At the hybrid DFT (HSE06) level, O4 Ta1 Ti1 (P21/c, No. 14) (remark: doubtful: it includes the strain energy of another functional's geometry) shows a heat of formation of -3.05 eV/atom.